Simulation summary

near-interfacial V_O in an amorphous Al₂O₃/SiO₂ bilayer, both layers amorphous, 2.6 Å from interface 1 in a-Al₂O₃, coordinated by 3 Al / HISS (remark: one site in one model; one charge is only metastable; the glass itself may hold the carrier; the same calculation in HSE06 missed its lab check) / ε(0/-1) − E_VBM, a-Al₂O₃ 6.83 eV